We ran HSE06-D3(BJ)//r2SCAN+rVV10 with a ωB97M-V cluster correction on the etch step (*O)2SiF2 + HF(g) + NH3(g) → (*O)SiF3 + *OH + NH3(g) (HF breaking the Si-O back bond, with NH3 as the proton's relay; once the site has reacted with 1 HF) on α-cristobalite SiO2(101) with a surface fluorine density of 4.9 nm⁻² (1.63 nm² cell) (remark: not checked against measurements) and found that its total binding energy of the two coadsorbed reactants relative to the free molecules and surface (negative if bound) is -0.97 eV, its ΣE(isolated products) − ΣE(isolated reactants) is -0.29 eV, its energy change on forming the adsorbed products from the separated reactants is -1.09 eV and its E_des of the gaseous product is 0.79 eV.
When a N–N defect pair (N_{O}–N_{O}) in monoclinic HfO2 (on the O site with 3 Hf neighbours at a mean 2.08 Å and the O site with 3 Hf neighbours at a mean 2.08 Å, net spin 2 μB at charge +2 and 1 μB at charge +1) is calculated with DD-r2SCAN (remark: the spin is unsure; the host also self-traps holes; such barriers missed their lab check, and real ones can be far lower), the ΔEb for hole capture, q = +1 (classical, from potential energy curves along the configuration coordinate) is 0.55 eV and the Marcus barrier height for hole trapping at the defect with charge +1 is 0.55 eV.
When an ordered monolayer of the carboxylic acid C5H10O2 (R-COOH → RCOO* + H*, R = butyl, H* on a surface anion) on clean alpha-Al2O3 (1-102) is calculated with rev-vdW-DF2 (remark: this kind of calculation missed its lab check), the coverage Γ with the lowest energy per adsorbed molecule (2.74 or 4.11) is 4.11 molecules/nm².
When Ir(acac)3* decomposition to Ir(CH3C(O)CHC(CH2)O)(acac)2* and H* over Ir(100) (acac: acetylacetonate) is calculated with optB88-vdW//rev-vdW-DF2 (remark: this method puts whole depositions too far uphill), the reaction energy with each species adsorbed separately is -1.50 eV.